PBE+D3(BJ) gives TiSn₃S₂Se₆ [P3m1] (pressure: 4.5 GPa) a lattice constant a of 3.666 Å, a lattice constant c of 22.25 Å, a density of 6.039 g/cm³, a mean distance to the nearest neighbour of 2.609 Å, a shortest distance from Sn to its first shell of neighbours of 2.573 Å and a longest distance from Sn to its first shell of neighbours of 2.673 Å.
DFT (PBEsol) gives InGa4AlN6 [P3m1] (-2% uniaxial strain along [0001]) a lattice constant a of 3.237 Å, a lattice constant c of 15.52 Å, a density of 5.954 g/cm³, a mean distance to the nearest neighbour of 1.931 Å, a shortest distance from Al to its first shell of neighbours of 1.875 Å and a longest distance from Al to its first shell of neighbours of 1.942 Å.
DFT (PBEsol) gives HfZrTi₂O₈ [C222] (uniaxially strained by -1% along [010]) a lattice constant a of 5.508 Å, a lattice constant b of 9.984 Å, a lattice constant c of 5.508 Å, a density of 5.410 g/cm³, a mean distance to the nearest neighbour of 1.976 Å and a shortest distance from O to its first shell of neighbours of 1.959 Å.
DFT (PBEsol) predicts that CdZnSe₂ [P3m1] has a lattice constant a of 4.124 Å, a lattice constant c of 6.831 Å, a density of 5.542 g/cm³, a mean distance to the nearest neighbour of 2.491 Å, a shortest distance from Se to its first shell of neighbours of 2.438 Å and a longest distance from Se to its first shell of neighbours of 2.623 Å.
r2SCAN meta-GGA gives Be₂ZnF₆ [C222] (+1.6% equibiaxial strain in (001)) a lattice constant a of 5.080 Å, a lattice constant b of 9.510 Å, a lattice constant c of 5.575 Å, a density of 2.434 g/cm³, a mean distance to the nearest neighbour of 1.586 Å and a shortest distance from Be to its first shell of neighbours of 1.544 Å.
r2SCAN meta-GGA gives MgAl₂SnO₆ [R32] (pressure: 8 GPa) a lattice constant a of 5.039 Å, a lattice constant c of 12.50 Å, a density of 5.309 g/cm³, a mean distance to the nearest neighbour of 1.886 Å, a shortest distance from Al to its first shell of neighbours of 1.842 Å and a longest distance from Al to its first shell of neighbours of 1.908 Å.
DFT (PBEsol) predicts that WNbO4 [Cmmm] (-0.5% uniaxial strain along [010]) has a lattice constant a of 6.966 Å, a lattice constant b of 6.994 Å, a lattice constant c of 2.768 Å, a density of 8.390 g/cm³, a mean distance to the nearest neighbour of 1.984 Å and a shortest distance from O to its first shell of neighbours of 1.953 Å.
r2SCAN meta-GGA predicts that Hf₂TiMoSi₄ [Pmmm] (pressure: 8 GPa) has a lattice constant a of 3.635 Å, a lattice constant b of 4.431 Å, a lattice constant c of 7.448 Å, a density of 8.487 g/cm³, a mean distance to the nearest neighbour of 2.570 Å and a shortest distance from Mo to its first shell of neighbours of 2.548 Å.
DFT (PBEsol) predicts that Ti3Nb3Al2C4 [P3m1] has a lattice constant a of 3.075 Å, a lattice constant c of 18.64 Å, a density of 5.704 g/cm³, a mean distance to the nearest neighbour of 2.251 Å, a shortest distance from C to its first shell of neighbours of 2.068 Å and a longest distance from C to its first shell of neighbours of 2.197 Å.
DFT (PBEsol) gives Fe₂CoPd₅ [P4/mmm] a lattice constant a of 5.355 Å, a lattice constant c of 3.756 Å, a density of 10.84 g/cm³, a mean distance to the nearest neighbour of 2.648 Å, a shortest distance from Co to its first shell of neighbours of 2.644 Å and a longest distance from Co to its first shell of neighbours of 2.678 Å.
r2SCAN meta-GGA gives alpha-ThSi₂ a lattice constant a of 4.141 Å, a lattice constant c of 14.37 Å, a density of 7.768 g/cm³, a mean distance to the nearest neighbour of 2.647 Å and a shortest distance from Th to another atom of 3.164 Å. Experiment gives it a = 4.126, c = 14.346 Å (α, ThSi2 type) and a density of 7.79 g/cm³ (α, tetragonal, theoretical density).
DFT (PBEsol) predicts that wurtzite ZnTe [P63mc] has a lattice constant a of 4.281 Å, a lattice constant c of 7.045 Å, a density of 5.732 g/cm³ and a mean distance to the nearest neighbour of 2.627 Å. Experimentally, ZnTe (P63mc) has a = 4.31, c = 7.09 Å (hexagonal high-temperature form, high-temperature form, above 430 C). Experimentally, ZnTe (cubic, F-43m) has a density of 5.51 g/cm³ (298 K).
DFT (PBEsol) gives Ta₂O₅ [Cmmm] (pressure: 2.5 GPa) a lattice constant a of 3.831 Å, a lattice constant b of 12.97 Å, a lattice constant c of 3.854 Å, a density of 7.666 g/cm³, a mean distance to the nearest neighbour of 1.929 Å and a shortest distance from O to its first shell of neighbours of 1.897 Å. When Ta2O5 (α (tetragonal)) at ambient pressure is measured, the density is 8.37 g/cm³ (296 K).
DFT (PBEsol) predicts that α-Si3N4 [P31c] has a lattice constant a of 7.771 Å, a lattice constant c of 5.633 Å, a density of 3.163 g/cm³, a mean distance to the nearest neighbour of 1.731 Å, a shortest distance from Si to its first shell of neighbours of 1.726 Å and a longest distance from Si to its first shell of neighbours of 1.753 Å. Experimentally, it has a = 7.748 Å (α, X-ray diffraction) and a density of 3.2 g/cm³ (α, ceramic, hot pressed).
DFT (PBEsol) gives SrNi₂Ag₃ [P6/mmm] (+1% equibiaxial strain in (0001)) a lattice constant a of 5.507 Å, a lattice constant c of 4.148 Å, a density of 8.059 g/cm³, a mean distance to the nearest neighbour of 2.707 Å, a shortest distance from Sr to its first shell of neighbours of 3.179 Å and a longest distance from Sr to its first shell of neighbours of 3.447 Å.
DFT (PBEsol) predicts that Ba₂ScNbO₆ [Pmm2] (-1.2% equibiaxial strain in (010)) has a lattice constant a of 4.035 Å, a lattice constant b of 8.289 Å, a lattice constant c of 4.088 Å, a density of 6.176 g/cm³, a mean distance to the nearest neighbour of 2.133 Å and a longest distance from O to its first shell of neighbours of 2.207 Å.